Calculated properties

N_O defect near the interface between amorphous Al2O3 and the amorphous InGa3Zn2O8 beneath it, a-InGa3Zn2O8 side, 0.2 Å from interface 1, local coordination 1 Al + 1 Ga + 1 Zn / TASK (remark: one site in one model; the same calculation in HSE06 missed its lab check) / E_t − E_v (0/-1), a-InGa3Zn2O8 1.39 eV
O_i point defect near the interface of a-HfO2 on a-InGa3Zn2O8, host a-HfO2, depth from interface 1: 0.7 Å, bonded neighbors: 2 O at q = +2, 2 Hf and 2 Zn at q = -2 / TASK (remark: one site in one model; the glass itself may hold the carrier; includes a wider rearrangement of the stack; not converged with the cell's size; the same calculation in HSE06 missed its lab check) / E_t − E_v (+1/0), a-InGa3Zn2O8 0.59 eV / E_t − E_v (0/-2), a-InGa3Zn2O8 0.96 eV